DFT results

HSE06+D3(BJ) run on ZrSeHI (space group R3m), atomically thin sheet, thickness of 2 layers (remark: doubtful) finished: ionization potential = 3.4 eV
rSCAN run on Cs2MoO2S2 (space group C2/c), (001) surface, 13.1 Å thick layer finished: ionization potential = 5.8 eV
N12 run on Pt4S2Se3Te3 (space group Cm), sheet, 1 layer (remark: doubtful) finished: ionization potential = 4.0 eV
SCAN run on PbAt2 (space group P63mc), sheet, 2 layers finished: ionization potential = 6.0 eV
r2SCAN run on WMoS2Se2 (space group C2/m), atomically thin sheet, thickness of 3 layers (remark: doubtful) finished: ionization potential = 4.9 eV
HSE06 run on RbNaTlBi, slab model of the (11-20) surface, ~11 Å thick, indexed on the ordered crystal's axes, outermost Na replaced by K finished: ionization potential = 2.6 eV
r2SCAN run on MgBe2Se3 (space group Cc), (010) surface, 17.3 Å thick layer finished: ionization potential = 6.1 eV
PBEsol run on LaH2Cl, sheet finished: ionization potential = 6.0 eV
PBEsol run on In2PAs (space group Pmn21), (010) surface, 17.0 Å thick layer finished: ionization potential = 4.9 eV
HSE06 run on UBi2O6 (space group P-3m1), (11-20) surface, 5.8 Å thick layer finished: ionization potential = 6.1 eV
PBEsol run on RhTeBr, atomically thin sheet finished: ionization potential = 5.7 eV
r²SCAN+D3(BJ) run on Al2CS (space group I-42d), (110) surface, 10.6 Å thick layer finished: ionization potential = 5.3 eV
PBEsol run on Pb2Cd2SnSe5 (space group R-3m), (010) surface, 8.4 Å thick layer finished: ionization potential = 4.6 eV
optB86b-vdW run on FrLiPo (space group P4/nmm), (100) surface, 15.4 Å thick layer finished: ionization potential = 3.8 eV
r²SCAN+rVV10 run on NaO2Cl (space group C2/c), (001) surface, 11.4 Å thick layer finished: ionization potential = 5.3 eV
rVV10 run on Mo3Re2S10 (space group Cm), atomically thin sheet, 1 ML finished: ionization potential = 4.7 eV